DFT results

compound, space group, system, method, remark, result
SiFI2(a) → SiI2(a) + F(a) on NiSi(111)-Ni/Si, -, -, harmonic transition-state theory on r²SCAN+rVV10//rev-vdW-DF2, the same calculation in rev-vdW-DF2 missed its lab check on barriers; the surface itself rearranges; a bond is so stretched that an adsorbate may be little more than its pieces; no saddle was found on the path, log10 of the reverse reaction rate per site in s⁻¹ at unit coverages and 300 °C 0.8
Ne + As system (two neutral atoms in free space), -, "lowest electronic state found, relative to the separated-atom limit", scalar-relativistic ωB97M-V, not checked against measurements, pair potential V(r) at r = 2.8 Å 0.130 eV; pair potential V(r) at r = 3 Å 0.062 eV; pair potential V(r) at r = 3.25 Å 0.022 eV
amorphous SiO2 with 4.1 OH per nm², -, "reaction [C8H11O2Si]* + Ru(tmm)(CO)3 → [C8H11O2Si]Ru(tmm)(CO)2* + CO (Ru(tmm)(CO)3 = tricarbonyl(trimethylenemethane)ruthenium) at a full inhibitor layer of trimethoxy(phenyl)silane (bound by SiPh(OMe)3 + H* → SiC8H11O2* + CH4O; 2.1 per nm²), less one molecule per cell,, 1.45 nm² cell", rev-vdW-DF2//r²SCAN+rVV10, not checked against measurements; one patch of a glass that a learned potential made; the reference layer relaxed to a lower form; the separated products may be too high; the slab has a lower form, ΔE_rxn (separated reactants → separated products) 1.38 eV
N adatom on Mo(110) precovered with 7.1 NH per nm², -, 1.12 nm² surface supercell, RPBE//rev-vdW-DF2, the same calculation in rev-vdW-DF2 missed its lab check on clean surfaces; the layer has a lower arrangement that the search missed; the search may have missed a lower arrangement of the layer, reaction energy of formation from gaseous NH3 and gaseous H2 -0.25 eV; coverage-induced change in adsorption energy from the clean surface (positive if weaker) 0.34 eV
the gas-phase reaction Pt(MeCp)Me3 + HF → Pt(MeCp)Me2F + CH4, -, -, transition-state theory on ωB97M-V//PBE0-D3(BJ), not checked against measurements; the barrier from the reactants' complex may be much higher, log10 of the reaction frequency per molecule (s⁻¹) in 100 Pa of co-reactant at 200 °C -14.2; log10 of the reaction frequency per molecule (s⁻¹) in 100 Pa of co-reactant at 300 °C -11.3; log10 of the reaction frequency per molecule (s⁻¹) in 100 Pa of co-reactant at 400 °C -9.1
"antipolar orthorhombic (Pbca) ZrO2 doped with 6.25 cat.% Gd, charge-compensated by oxygen vacancies on 1.56% of the O sites", -, "polar-phase (001) in-plane lattice, ε_∥ = 0%, this phase in its lowest-energy epitaxial orientation, single quasirandom Zr30Gd2O63 supercell", r²SCAN+rVV10, -, Bader charge of Gd (average) 2.19 e; Bader charge of Zr (average) 2.69 e; Bader charge of O (average) -1.35 e
Ga-As bond breaking by HF(aq) in GaAs modeled as a Ga(OH)2(H2O)-AsH2 cluster, -, "extra explicit waters: 3, etchant: 1 M, path: new group binds to the metal first", r²SCAN-D4/SMD//B3LYP-D4, this method missed its lab check; includes the metal's uptake of water; the metal may hold too few waters, "G(reactant complex) − G(separated reactants) at 25 °C -16.7 kJ mol⁻¹; Gibbs free energy of the first transition state (Ga-F bond formation) relative to the separated reactants at 25 °C 22.5 kJ mol⁻¹; ΔG for forming the first intermediate, with the bond unbroken and a new non-water ligand on the metal, from the separate reactants at 25 °C -33.9 kJ mol⁻¹; Gibbs free energy of the second transition state (H transfer) relative to the separated reactants at 25 °C 33.6 kJ mol⁻¹; Gibbs free energy of the second intermediate (bond intact, new non-water ligand on the metal) relative to the separated reactants at 25 °C -5.9 kJ mol⁻¹; relative Gibbs energy of TS3 (Ga-As scission, 25 °C, separated reactants = 0) -3.0 kJ mol⁻¹"
F_O defect in a-Ga-Zn-O (Ga/Zn = 1/2), -, "first shell of the O site before the defect is introduced: Ga at 1.92 Å, Zn at 1.96, 1.99 and 2.09 Å", HSE06 (relaxed in HSE06), a learned potential made the glass; not checked against measurements; one site in one model; includes a lasting rearrangement of the glass, "incorporation energy of ½F2 into the O vacancy (initial charge 0, final charge +1, Fermi energy at the CBM, negative if exothermic) -3.56 eV; incorporation energy of ½F2 into the O vacancy (initial charge +2, final charge +1, Fermi energy at the CBM, negative if exothermic) -4.32 eV"
an extra N atom in amorphous TiSi, -, "mean over cells, without zero-point energy", r²SCAN, "not checked against measurements; a site's energy may be too low, if the glass itself settled; for H in metallic glasses such barriers are mostly above the measured ones; a learned potential made the glass", activation energy of the diffusion coefficient 2.36 eV
gaseous CH2FCH2⁻, -, "singlet, in loosely held pieces, anion of: 2-fluoroethyl radical", ωB97X-D3(BJ), -, zero-point vibrational energy 1.401 eV; harmonic wavenumber of the lowest-frequency vibration 113 cm^-1; highest harmonic frequency 3190 cm^-1
unsupported (110) nanosheet comprising 6 cationic layers of t-ZrO2 (P42/nmc), -, "Miller indices referred to a 3.6 × 3.6 × 5.2 Å cell, 2×1 surface cell, clean surfaces, symmetry-constrained", HSE06 on r²SCAN+rVV10 geometries, not checked against measurements, E(parent bulk) − E(monoclinic P21/c bulk) 95.3 meV per cation
the gas-phase dissociative ionization e⁻ + WOF4(OMe2) → WOF3(OMe2) + F⁺ + 2 e⁻, -, -, PBE0-D3(BJ)//ωB97X-D3(BJ), not checked against measurements, minimum energy thermochemically required for the reaction at 0 K 22.47 eV
gaseous CClBr2I, -, name: dibromochloroiodomethane, ωB97M-V//ωB97X-D3(BJ), the ion is at best metastable, cation relaxation energy (E_rearranged − E_neutral geometry) -0.26 eV
the gas-phase reaction SbMe2(nPr) → SbMe2 + nPr, -, -, a collision-limit estimate on ωB97M-V//PBE0-D3(BJ), not checked against measurements, log₁₀ of the upper-bound high-pressure-limit rate coefficient in s⁻¹ at 200 °C -6.4; log₁₀ of the upper-bound high-pressure-limit rate coefficient in s⁻¹ at 300 °C -1.9; log₁₀ of the upper-bound high-pressure-limit rate coefficient in s⁻¹ at 400 °C 1.3
"HexSH adsorbed on hydroxylated anatase TiO2(001), with 4.7 terminal OH per nm²", -, "intact molecule, surface coverage 0.78 nm^-2", rev-vdW-DF2//r²SCAN+rVV10, not checked against measurements; the real surface's reconstruction is left out, adsorption energy (negative if bound) -0.76 eV
a-In–Ga–Zn–O with cation ratio In:Ga:Zn = 3:1:1, -, "O atom (bonded to 4 In; 2.67 Å from the defect) at an O vacancy (charge +2; the missing O was bonded to 1 In and 3 Zn; nearest metals Zn at 2.2 Å, Zn at 2.6 Å, In at 2.7 Å, Zn at 2.7 Å and Zn at 3.3 Å)", LAK on r²SCAN geometries, such values missed their lab check; a learned potential made the glass, nuclear quadrupole coupling constant C_Q of ¹⁷O 3.62 MHz
dissociation of adsorbed CpH into adsorbed Cp and H on the Si-terminated Mo3Si(110) surface, -, -, rev-vdW-DF2, -, "C-H separation at the saddle point for the dissociating bond 1.58 Å; ν_imag of the transition state (magnitude, slab frozen) 588 cm^-1; q_Bader(ads) at the TS -0.78 e; ZPVE correction to the forward barrier height -0.14 eV"
"Pca2₁ Hf0.5Zr0.5O2 with 6.25% Gd on cation sites, compensated by vacancies on 1.56% of O sites", -, "one Hf15Zr15Gd2O63 quasi-random supercell as a single-domain (111) film, equibiaxial strain of +2%, Voigt axes set with 1 on the long axis and 3 on the polarization vector counted from the fluorite structure", r²SCAN, not checked against measurements, C11 261 GPa; C22 356 GPa; C33 359 GPa; C23 106 GPa; C13 68 GPa; C12 90 GPa
gas-phase dissociative electron attachment e⁻ + Ir(MeCp)(C2H4) → Ir(C2H4)⁻ + MeCp, -, -, PBE0-D3(BJ)//ωB97X-D3(BJ), not checked against measurements; a ground state's spin is unsure, minimum energy thermochemically required for the reaction at 0 K 3.28 eV
CH3NCH* dissociation into CH3* and HCN* on the Si/Ti-terminated Ti5Si3(0001) surface, -, -, RPBE//rev-vdW-DF2, not checked against measurements; its magnetic state may differ from rev-vdW-DF2's; the program warned about an electronic state, "energy change of the surface reaction, each species adsorbed on its own -1.63 eV"
monoclinic HfO2, -, Hf-site Au (Au_Hf), HSE06, a charge may not be stable, "ZPL energy for hole capture by the -2 charge state 3.37 eV; d_FC (hole capture, initial charge state -2) 1.28 eV; avg. phonon energy (h⁺ capture at q = -2) 64 meV; S (Huang–Rhys, lower bound) for h⁺ capture at q = -2 19.9; classical activation energy for non-radiative capture of a hole by the defect with charge -2 0.85 eV; emission peak energy for radiative hole capture in charge state -2 2.09 eV"
amorphous In2O3 (a-In2O3), -, metal atom (of those within 4 Å) whose 1s level changes most at interstitial H (charge +1), LAK on r²SCAN geometries, "such values missed their lab check, which had only other elements; a learned potential made the glass; some sites aren't minima in HSE06; some sites include a lasting rearrangement of the glass", "unsigned ¹¹⁵In QCC (C_Q), avg. of 16 In sites 203 MHz; ¹¹⁵In quadrupole coupling e²qQ/h (C_Q), smallest magnitude among 16 sites occupied by In 80 MHz; maximum magnitude of the ¹¹⁵In quadrupolar coupling constant C_Q over 16 In sites 284 MHz; 1σ variation over 16 In sites in the unsigned ¹¹⁵In NMR quadrupolar coupling C_Q 61 MHz; unsigned ¹¹⁵In QCC (C_Q), avg. of the 8 sites with In–O CN of 5 217 MHz; unsigned ¹¹⁵In QCC (C_Q), avg. of the 7 sites with In–O CN of 6 185 MHz"
Heusler GaNi2Sc, -, "no grain boundaries, completely diffuse surface scattering, orientation average", PBEsol + a Boltzmann size-effect model, not checked against measurements; its bulk resistivity comes from a calculation that missed its lab check, "ρ_film (5 nm, 295 K) 28.8 μΩ cm; ρ_film (10 nm, 295 K) 23.9 μΩ cm; ρ_film (20 nm, 295 K) 21.5 μΩ cm; ρ_film (50 nm, 295 K) 20.2 μΩ cm"
Ir, Fm-3m, "Li migration by the vacancy mechanism, on Ir's site, paired with a vacancy of Ir", optB86b-vdW on r²SCAN geometries, the same calculation in r2SCAN missed its lab check on differences between solutes, diffusion activation energy at the equilibrium vacancy concentration 4.13 eV; diffusion activation energy at constant vacancy concentration 2.38 eV
the reaction HCOOH* → HCOO* + H* on Rh(111) precovered with 6.0 Cl per nm², -, 1.01 nm² cell, RPBE//rev-vdW-DF2, not checked against measurements, "energy change of the surface reaction, each species adsorbed on its own 0.06 eV"
Ga-doped tetragonal (P42/nmc) Hf0.5Zr0.5O2 with Ga on 12.5% of cation sites and compensating vacancies on 3.12% of O sites, -, "polar-phase (111) in-plane lattice, ε_∥ = 0%, this phase in its lowest-energy epitaxial orientation, single quasirandom Hf14Zr14Ga4O62 supercell", LDA, "the same calculation in r2SCAN+rVV10 missed its lab check; the tetragonal cell is distorted, and is tetragonal only on average; linear only in small fields", "average clamped static dielectric constant 29.0; static ε_zz at fixed strain, z along the film normal and the fourfold axis at about 55° to z 33.4; smallest principal component of the clamped static dielectric tensor 23.5; intermediate principal low-frequency dielectric constant at constant strain, ionic plus electronic 29.1; ε_max^S (static, largest principal value) 34.6"
gas-phase reaction Ir(iPr-amd)(C2H4)2 + NH3 → Ir(NH2)(C2H4)2 + HiPr-amd, -, "iPr-amd: N,N'-diisopropylacetamidinato", ωB97M(2)//PBE0-D3(BJ), not checked against measurements; the saddle lies below the separated products; the barrier from the reactants' complex may be much higher, "enthalpy of activation, ΔH‡, at T = 298 K for a single step, with separated reactants as the zero of enthalpy 7.8 kJ mol⁻¹"
V_O defect in the interface region of a-HfO2 on a-SiO2, -, 1.2 angstroms inside the HfO2 (amorphous) from interface 1, HISS, one site in one model; a metastable level in HSE06; the same calculation in HSE06 missed its lab check, thermodynamic charge-state transition energy (+1/0) measured from the valence band top of amorphous HfO2 4.30 eV
C + Hf system (two neutral atoms in free space), -, "head-on approach along the lowest potential curve found, at the stated c.m. energy", scalar-relativistic PBE0, not checked against measurements, minimum approach distance at an energy of 300 eV 0.635 Å; minimum approach distance at an energy of 1000 eV 0.4351 Å; minimum approach distance at an energy of 3000 eV 0.2888 Å
the reaction Al(CH3)2I* → Al(CH3)I* + CH3* on Al-terminated Al3Ta(110), -, -, optB88-vdW//rev-vdW-DF2, the same calculation in rev-vdW-DF2 missed its lab check; no saddle was found on the path; the top lies below the separated reactants or products, "maximum energy along the proposed reaction path, relative to the adsorbed reactant 0.01 eV; apparent barrier along the proposed path, referenced to the gas-phase reactant -1.57 eV"
"one gold atom on an unsupported 1T-SnS2 monolayer with two sulfur vacancies, one on each side, at the closest possible distance", -, -, r²SCAN+rVV10, not checked against measurements; leaving the opening costs more, penetration barrier through the sheet from the landing site 0.88 eV
Mo/W2N/Mo sandwich with bcc (110) leads and ~10 Å of melt-quenched W2N, -, "min. energy over 3 small samples, stack read from bottom to top, orientation relationship: close-packed rows parallel", r²SCAN, a learned potential made the glass; the film has reacted with the leads, average Bader charge of N atoms in the interlayer -1.53 e; average Bader charge of W atoms in the interlayer 0.60 e